Calculated properties

Nd$_{5}$As$_{2}$O$_{10}$Cl (space group C2/m) by r²SCAN -> m$_{h}$* along c 3.1 m_e, effective mass of holes normal to the (100) plane 6.6 m_e, hole effective mass along the b axis 7.9 m_e